Simulation summary

compound, system, functional, bond length C-H [Å], bond length C-C [Å]
"diamond(111), with one H on each top C atom", surface C atom (bonded to H and 3 C; level with the surface's top heavy atom; one of 16 alike), r2SCAN+rVV10, 1.10, 1.53